Q: What does HSE give for the (10-10) facet of Sc6ZnBi2 in #189 (d_slab = 20.2 Å)?
A: The calculated band gap is 0.00 eV.